Calculated properties

The surface step with line direction [010] on the (100) plane of cobalt metal (Co) (space group No. 225) (vicinal (301), 5.2 Å terraces, step height 1 ML, no reconstruction, Co site with CN = 8 for r$_{cut}$ = 2.94 Å) was studied in GGA-PBEsol, where its outward displacement from the bulk position normal to the vicinal surface equals -0.08 Å, its mean bond strain with respect to the bulk crystal equals -1.6 %, its mean energy of the filled d states (E$_F$ set to zero) equals -2.06 eV and its on-site magnetic moment m equals 1.77 Bohr magnetons.